First-principles data

Calculations on a N substitutional on S (N(S)) in monoclinic Cu2SiS3 (site 4a at 0.39 0.08 0.14) with r²SCAN with HSE06 band edges yield a (0/1−) charge transition level above the VBM of 0.13 eV and a (0/1−) charge transition level below the CBM of 2.33 eV. Calculations on the Ta4Rh5Sb5 (110) surface (space group I-4) (outermost layer a half-occupied layer of Sb, subsurface Rh) with r2SCAN meta-GGA yield a mean surface excess energy per unit area of 1.60 J/m2 and a mean tensile surface stress averaged over in-plane directions of 1.6 N/m. With r2SCAN meta-GGA, we obtain for a Sn substitutional on Hf (Sn(Hf)) in monoclinic HfO2 a (0/2−) charge transition level above the VBM of 3.82 eV. Calculations on the (110) surface of NiZnSb (space group F-43m) (ending in half a plane of NiZnSb over NiZnSb) with r2SCAN meta-GGA yield a vertical relaxation of surface nickel (negative towards the centre of the slab) of -0.21 Å, a vertical relaxation of surface zinc (negative towards the centre of the slab) of -0.42 Å and a vertical relaxation of surface antimony (negative towards the centre of the slab) of 0.07 Å. With r2SCAN meta-GGA, we obtain for the (100) surface of LaMgGe (space group P4/nmm) (ending in LaMgGe over LaMgGe) a surface energy of 1.08 J/m2. With r2SCAN meta-GGA, we obtain for a gallium–antimony divacancy (V(Ga)–V(Sb)) in zincblende GaSb (space group F-43m) (remark: v_Sb can rearrange into a lower defect) a binding energy of the complex (positive = bound) for V(Ga)^{3-} + V(Sb)^{1+} → (V(Ga)–V(Sb))^{2-} of 1.53 eV. With r2SCAN meta-GGA, we obtain for a single iron impurity atom in Sc8C4N (space group R-3m) (remark: it replaces Sc; with a chemical potential of -0.36 eV for the replaced atom) a solution energy E_sol (elemental solute reference) of 1.15 eV. Calculations on the SrZn2 (011) surface (space group Imma) (outermost layer Zn, subsurface Zn and Sr) with r2SCAN meta-GGA yield a direction-averaged surface stress (tensile positive) of 0.3 N/m. With r²SCAN with HSE06 band edges, we obtain for a H interstitial (H(i)) in CdSiP2 (space group I-42d) (in the growth that favours it most) a formation energy with the Fermi level at midgap of 1.48 eV. Calculations on a Mg substitutional on Tb (Mg(Tb)) in Tb3WO6(BO3) (space group P63) (in the growth that favours it most) with r²SCAN with HSE06 band edges (remark: further charges may be stable) yield a formation energy with the Fermi level at midgap of 1.22 eV. Calculations on the Pb(AsF6)F (-131) surface (space group P-1) (outermost layer a half-occupied layer of F, subsurface a half-occupied layer of As2F10, 2 F, Pb, Pb, a half-occupied layer of F and As2F10) with r²SCAN+rVV10 yield a surface energy of 0.33 J/m2. Calculations on a F substitutional on O (F(O)) in GeNb2O6 (space group Cc) (site 4a at 0.06 0.08 0.29) with r²SCAN with HSE06 band edges (remark: further charges may be stable) yield a ZPL for capture of a valence-band hole (initial charge state 0) of 2.26 eV, a lattice relaxation energy for hole capture by the 0 charge state of 0.62 eV, a mean phonon energy ħω for hole capture at q = 0 of 82 meV, a S (Huang–Rhys, lower bound) for h⁺ capture at q = 0 of 7.5, a classical barrier height Eb for nonradiative h⁺ capture at q = 0 of 1.10 eV and a vertical emission energy for radiative hole capture by the 0 state of 1.65 eV. With r2SCAN meta-GGA, we obtain for the (001) surface of Y11Sn10 (space group I4/mmm) (ending in half a plane of Sn over 4 Y) a vertical relaxation of surface tin (negative towards the centre of the slab) of -0.04 Å. Calculations on the LaGe5 (103) surface (space group Immm) (outermost layer LaGe5, subsurface LaGe5) with r2SCAN meta-GGA yield a vacuum work function of 4.00 eV. Calculations on a Mg-on-Ag antisite defect (Mg(Ag)) in AgMg2InS4 (space group I-42m) with HSE06 hybrid DFT (remark: further charges may be stable) yield a (1+/0) charge transition level above the VBM of 2.76 eV and a (1+/0) charge transition level below the CBM of 0.06 eV. Calculations on the (010) surface of iridarsenite (IrAs2) (space group P21/c) (ending in As over Ir) with r2SCAN meta-GGA yield an energy of occupied surface states above the valence band maximum of 0.50 eV, an unoccupied surface-state depth (Ec − Ess) of 0.25 eV and a direction-averaged surface stress (tensile positive) of 0.3 N/m.